{"formula": "LaIr4Ga6", "sg": "P-6m2", "xc": "r²SCAN", "interband part of Im ε(ω) at a photon energy of 0.5 eV": 111, "interband part of Im ε(ω) at a photon energy of 0.75 eV": 57, "interband part of Im ε(ω) at a photon energy of 1 eV": 42, "interband part of Im ε(ω) at a photon energy of 1.25 eV": 32, "interband part of Im ε(ω) at a photon energy of 1.5 eV": 24, "interband part of Im ε(ω) at a photon energy of 2 eV": 21}